{"formula": "cubic Na2PbZnF6", "sg": "Fm-3m, no. 225", "xc": "DFT-HSE06", "computed band-gap energy [eV]": 4.61}
{"formula": "rhombohedral NiB4", "sg": "R-3m, no. 166", "case": "+2% biaxial strain parallel to (0001), zero out-of-plane strain", "xc": "DFT-PBEsol", "computed band-gap energy [eV]": 0.00}
{"formula": "orthorhombic silica", "sg": "C2221, no. 20", "case": "uniaxial strain ε = +3% along [001]", "measured": "unstrained SiO2 (amorphous, fused silica): band gap 9.0 eV (298 K)", "xc": "DFT-HSE06", "computed band-gap energy [eV]": 7.38}
{"formula": "trigonal Ga2Al2AsSb3", "sg": "P3m1, no. 156", "xc": "WC", "computed band-gap energy [eV]": 0.00}
{"formula": "tetragonal Cs2Na2Mg4As3P", "sg": "I4mm, no. 107", "case": "P = 8 GPa", "xc": "WC", "computed band-gap energy [eV]": 1.00}
{"formula": "tetragonal YCoNiB2", "sg": "I-4m2, no. 119", "xc": "DFT-PBEsol", "computed band-gap energy [eV]": 0.00}
{"formula": "cubic YZn4Ag", "sg": "F-43m, no. 216", "case": "in the unit cell of YPd4Ag", "xc": "vdW-DF3-opt1", "computed band-gap energy [eV]": 0.00}
{"formula": "RbKLi2Se2", "sg": "P4mm", "case": "-1.5% biaxial strain in the (110) plane", "xc": "DFT-HSE06", "computed band-gap energy [eV]": 3.44}
{"formula": "rhombohedral Pb3Sn2Se2Te3", "sg": "R3m, no. 160", "xc": "DFT-HSE06", "computed band-gap energy [eV]": 0.58}
{"formula": "MoAlC", "sg": "P4/nmm", "case": "on the lattice of NbAlC", "xc": "PBEsol+DMFT", "computed band-gap energy [eV]": 0.00}
{"formula": "orthorhombic RhAl3", "sg": "Pmmn, no. 59", "xc": "TPSS", "computed band-gap energy [eV]": 0.00}
{"formula": "monoclinic Mg6SSe5", "sg": "C2/m, no. 12", "xc": "DFT-HSE06", "computed band-gap energy [eV]": 2.78}
{"formula": "monoclinic Al2NP", "sg": "Cm, no. 8", "case": "-3% uniaxial deformation along [100], cell otherwise fixed", "xc": "DFT (LDA)", "computed band-gap energy [eV]": 0.15}
{"formula": "tetragonal NbPtSi2", "sg": "P4/nmm, no. 129", "case": "in the unit cell of NbNiSi2", "xc": "PBEsol+SOC", "computed band-gap energy [eV]": 0.00}
{"formula": "trigonal sulfur", "sg": "P3221, no. 154", "case": "uniaxial strain ε = -0.75% along [0001]", "measured": "unstrained S (Fddd): band gap 2.6 eV (300 K)", "xc": "HSE06+D3", "computed band-gap energy [eV]": 3.55}
{"formula": "hexagonal WMo5C6", "sg": "P-6m2, no. 187", "xc": "DFT-HSE06", "computed band-gap energy [eV]": 0.00}
{"formula": "orthorhombic Ag3PSe4", "sg": "Pmn21, no. 31", "xc": "HSEsol", "computed band-gap energy [eV]": 1.33}
{"formula": "tetragonal LiCa2BiO", "sg": "P4/mmm, no. 123", "xc": "r2SCAN50", "computed band-gap energy [eV]": 3.09}
{"formula": "CdHfN2", "sg": "I-42d", "case": "on the lattice of ZnHfN2", "xc": "DFT-HSE06", "computed band-gap energy [eV]": 2.82}
{"formula": "SrCaMgAsSb", "sg": "Cmc21", "xc": "DD-r2SCANH", "computed band-gap energy [eV]": 1.93}
{"formula": "tetragonal TiVC", "sg": "I41md, no. 109", "xc": "DFT-HSE06", "computed band-gap energy [eV]": 0.00}
{"formula": "trigonal HfMo3C2N2", "sg": "P-3m1, no. 164", "xc": "DFT-HSE06", "computed band-gap energy [eV]": 0.00}
{"formula": "tetragonal NaHgSbS4", "sg": "I-4, no. 82", "case": "in the unit cell of NaHgPS4", "xc": "DD-RSH-CAM", "computed band-gap energy [eV]": 3.35}
{"formula": "ZnCd2Al2S6", "sg": "P1", "xc": "DFT-HSE06", "computed band-gap energy [eV]": 3.28}